Computed values

r2SCAN + T-matrix and Boltzmann transport run on ZnInGaO4 (space group R3m), N on O's site, ordered model, (3 Ga + 1 Zn)-coordinated O site, neutral, 1 unpaired electron, 1e20 defects/cm³, 300 K, relaxation-time approximation (remark: this method missed its lab check; leaves out scattering by the defect's spin or reorientation; the real, disordered material conducts heat much less well) finished: frequency below which phonons carry 50% of the heat = 1.7 THz, phonon MFP at 50% thermal conductivity accumulation = 170 nm
PBEsol (partly with r2SCAN force constants) + T-matrix and Boltzmann transport run on magnesium oxide (MgO), magnesium-site arsenic, charge +1, no free-carrier scattering, 1e20 defects/cm³, 300 K, relaxation-time approximation (remark: the same calculation in r2SCAN missed its lab check on dopants that give free carriers; the defect's scattering is probably a little low) finished: frequency below which phonons carry 50% of the heat = 6.2 THz, phonon MFP at 50% thermal conductivity accumulation = 29 nm
r2SCAN + T-matrix and Boltzmann transport run on cubic diamond (carbon), vanadium on a lattice site, charge -1, 2 unpaired electrons, no free-carrier scattering, 1e20 defects/cm³, 300 K, relaxation-time approximation (remark: this method missed its lab check on dopants that give free carriers; leaves out scattering by the defect's spin or reorientation) finished: frequency below which phonons carry 50% of the heat = 5.5 THz, phonon MFP at 50% thermal conductivity accumulation = 470 nm
PBEsol (partly with r2SCAN force constants) + T-matrix and Boltzmann transport run on cassiterite (tin dioxide), vacant O lattice site, charge +2, no free-carrier scattering, 1e20 defects/cm³, 300 K, relaxation-time approximation (remark: the same calculation in r2SCAN missed its lab check on dopants that give free carriers; the defect's scattering is probably a little low; a lower structure may have been missed; this charge state may not be the stable one) finished: frequency below which phonons carry 50% of the heat = 2.6 THz, phonon MFP at 50% thermal conductivity accumulation = 52 nm
r2SCAN + T-matrix and Boltzmann transport run on indium phosphide (InP), phosphorus-site nitrogen, neutral, 1e20 defects/cm³, 300 K, relaxation-time approximation (remark: this method missed its lab check) finished: frequency below which phonons carry 50% of the heat = 1.3 THz, phonon MFP at 50% thermal conductivity accumulation = 590 nm
HSE06 (partly with r2SCAN force constants) + T-matrix and Boltzmann transport run on bixbyite In2O3 (space group Ia-3), interstitial Zn, charge +2, no free-carrier scattering, 1e20 defects/cm³, 300 K, relaxation-time approximation (remark: the same calculation in r2SCAN missed its lab check on dopants that give free carriers; the defect's scattering is probably a little low) finished: frequency below which phonons carry 50% of the heat = 1.2 THz, phonon MFP at 50% thermal conductivity accumulation = 170 nm
HSE06 (partly with r2SCAN force constants) + T-matrix and Boltzmann transport run on β-silicon nitride, interstitial lithium atom, charge +1, no free-carrier scattering, 1e20 defects/cm³, 300 K, relaxation-time approximation (remark: the same calculation in r2SCAN missed its lab check on dopants that give free carriers; the defect's scattering is probably a little low; this method makes the pure crystal's conductivity far too high; rough, as an atom is too loosely held to be harmonic) finished: frequency below which phonons carry 50% of the heat = 4.7 THz, phonon MFP at 50% thermal conductivity accumulation = 250 nm
r2SCAN + T-matrix and Boltzmann transport run on β-gallium oxide, oxygen-site chlorine, threefold (two octahedral Ga neighbors) O site, charge +1, no free-carrier scattering, 1e20 defects/cm³, 300 K, relaxation-time approximation (remark: this method missed its lab check on dopants that give free carriers; the defect's scattering is probably a little low) finished: frequency below which phonons carry 50% of the heat = 2.1 THz, phonon MFP at 50% thermal conductivity accumulation = 87 nm
PBEsol (partly with r2SCAN force constants) + T-matrix and Boltzmann transport run on gallium arsenide (GaAs), arsenic-site fluorine, charge +2, F relaxed off the site, no free-carrier scattering, 1e20 defects/cm³, 300 K, relaxation-time approximation (remark: the same calculation in r2SCAN missed its lab check on dopants that give free carriers; the defect's scattering is probably a little low) finished: frequency below which phonons carry 50% of the heat = 1.1 THz, phonon MFP at 50% thermal conductivity accumulation = 180 nm
r2SCAN + T-matrix and Boltzmann transport run on 4H-silicon carbide, carbon-site fluorine, 4H polytype, hexagonal (h) C site, charge -1, F relaxed off the site, no free-carrier scattering, 1e20 defects/cm³, 300 K, relaxation-time approximation (remark: this method missed its lab check on dopants that give free carriers; the defect's scattering is probably a little low) finished: frequency below which phonons carry 50% of the heat = 2.4 THz, phonon MFP at 50% thermal conductivity accumulation = 2800 nm
r2SCAN + T-matrix and Boltzmann transport run on alpha-alumina, aluminum-site carbon, neutral, 1 unpaired electron, C relaxed off the site, 1e20 defects/cm³, 300 K, relaxation-time approximation (remark: this method missed its lab check; leaves out scattering by the defect's spin or reorientation) finished: frequency below which phonons carry 50% of the heat = 4.3 THz, phonon MFP at 50% thermal conductivity accumulation = 66 nm
r2SCAN + T-matrix and Boltzmann transport run on zinc-blende GeSi, silicon-site chromium, ordered model, neutral, 2 unpaired electrons, 1e20 defects/cm³, 300 K, relaxation-time approximation (remark: this method missed its lab check; leaves out scattering by the defect's spin or reorientation; the real, disordered material conducts heat much less well) finished: frequency below which phonons carry 50% of the heat = 1.5 THz, phonon MFP at 50% thermal conductivity accumulation = 720 nm
HSE06 (partly with r2SCAN force constants) + T-matrix and Boltzmann transport run on c-boron arsenide, boron-site nickel, charge -1, 2 unpaired electrons, no free-carrier scattering, 1e20 defects/cm³, 300 K, relaxation-time approximation (remark: the same calculation in r2SCAN missed its lab check on dopants that give free carriers; leaves out scattering by the defect's spin or reorientation; from a small supercell, whose images affect the defect strongly; rough, as an atom is too loosely held to be harmonic) finished: frequency below which phonons carry 50% of the heat = 5.6 THz, phonon MFP at 50% thermal conductivity accumulation = 64 nm
HSE06 (partly with r2SCAN force constants) + T-matrix and Boltzmann transport run on indium arsenide (InAs), vacant As lattice site, charge +1, no free-carrier scattering, 1e20 defects/cm³, 300 K, relaxation-time approximation (remark: the same calculation in r2SCAN missed its lab check on dopants that give free carriers; the defect's scattering is probably a little low; a lower structure may have been missed; this charge state may not be the stable one) finished: frequency below which phonons carry 50% of the heat = 0.72 THz, phonon MFP at 50% thermal conductivity accumulation = 390 nm
HSE06 (partly with r2SCAN force constants) + T-matrix and Boltzmann transport run on cubic boron phosphide, boron-site germanium, charge +1, no free-carrier scattering, 1e20 defects/cm³, 300 K, relaxation-time approximation (remark: the same calculation in r2SCAN missed its lab check on dopants that give free carriers; from a small supercell, whose images affect the defect strongly) finished: frequency below which phonons carry 50% of the heat = 3.4 THz, phonon MFP at 50% thermal conductivity accumulation = 390 nm
HSE06 (partly with r2SCAN force constants) + T-matrix and Boltzmann transport run on aluminum nitride (AlN), interstitial carbon atom, charge -2, no free-carrier scattering, 1e20 defects/cm³, 300 K, relaxation-time approximation (remark: the same calculation in r2SCAN missed its lab check on dopants that give free carriers; the defect's scattering is probably a little low; from a small supercell, whose images affect the defect strongly) finished: frequency below which phonons carry 50% of the heat = 3.1 THz, phonon MFP at 50% thermal conductivity accumulation = 510 nm
r2SCAN + T-matrix and Boltzmann transport run on gallium nitride (GaN), gallium-site antimony, charge +2, no free-carrier scattering, 1e20 defects/cm³, 300 K, relaxation-time approximation (remark: this method missed its lab check on dopants that give free carriers; the defect's scattering is probably a little low) finished: frequency below which phonons carry 50% of the heat = 2.3 THz, phonon MFP at 50% thermal conductivity accumulation = 690 nm
PBEsol (partly with r2SCAN force constants) + T-matrix and Boltzmann transport run on zinc-blende boron nitride, boron-site silicon, charge +1, no free-carrier scattering, 1e20 defects/cm³, 300 K, relaxation-time approximation (remark: the same calculation in r2SCAN missed its lab check on dopants that give free carriers; the defect's scattering is probably a little low) finished: frequency below which phonons carry 50% of the heat = 7.5 THz, phonon MFP at 50% thermal conductivity accumulation = 410 nm
PBEsol (partly with r2SCAN force constants) + T-matrix and Boltzmann transport run on diamond cubic Si (space group Fd-3m), Zn on Si's site, charge -2, no free-carrier scattering, 1e20 defects/cm³, 300 K, relaxation-time approximation (remark: the same calculation in r2SCAN missed its lab check on dopants that give free carriers) finished: frequency below which phonons carry 50% of the heat = 1.5 THz, phonon MFP at 50% thermal conductivity accumulation = 1700 nm
HSE06 (partly with r2SCAN force constants) + Boltzmann transport (3- and 4-phonon and isotope scattering) run on zinc selenide (ZnSe), 300 K, relaxation-time approximation finished: frequency below which phonons carry 10% of the heat = 0.46 THz, frequency below which phonons carry 50% of the heat = 1.5 THz, frequency below which phonons carry 90% of the heat = 3.1 THz
PBEsol (partly with r2SCAN force constants) + T-matrix and Boltzmann transport run on wurtzite ZnO (space group P63mc), Hf on Zn's site, charge +2, no free-carrier scattering, 1e20 defects/cm³, 300 K, relaxation-time approximation (remark: the same calculation in r2SCAN missed its lab check on dopants that give free carriers; the defect's scattering is probably a little low; the change in the bonds probably reaches beyond the atoms calculated) finished: frequency below which phonons carry 50% of the heat = 2.2 THz, phonon MFP at 50% thermal conductivity accumulation = 39 nm
HSE06 (partly with r2SCAN force constants) + T-matrix and Boltzmann transport run on gallium antimonide (GaSb), antimony-site hydrogen, charge -2, H relaxed off the site, like an interstitial beside a vacancy, no free-carrier scattering, 1e20 defects/cm³, 300 K, relaxation-time approximation (remark: the same calculation in r2SCAN missed its lab check on dopants that give free carriers; the defect's scattering is probably a little low; from a small supercell, whose images affect the defect strongly; rough, as an atom is too loosely held to be harmonic) finished: frequency below which phonons carry 50% of the heat = 0.74 THz, phonon MFP at 50% thermal conductivity accumulation = 290 nm
HSE06 (partly with r2SCAN force constants) + T-matrix and Boltzmann transport run on aluminum antimonide (AlSb), interstitial oxygen atom, charge -2, no free-carrier scattering, 1e20 defects/cm³, 300 K, relaxation-time approximation (remark: the same calculation in r2SCAN missed its lab check on dopants that give free carriers; the defect's scattering is probably a little low) finished: frequency below which phonons carry 50% of the heat = 0.93 THz, phonon MFP at 50% thermal conductivity accumulation = 580 nm
HSE06 (partly with r2SCAN force constants) + T-matrix and Boltzmann transport run on aluminum arsenide (AlAs), aluminum-site hafnium, charge +1, no free-carrier scattering, 1e20 defects/cm³, 300 K, relaxation-time approximation (remark: the same calculation in r2SCAN missed its lab check on dopants that give free carriers; the defect's scattering is probably a little low) finished: frequency below which phonons carry 50% of the heat = 2.6 THz, phonon MFP at 50% thermal conductivity accumulation = 83 nm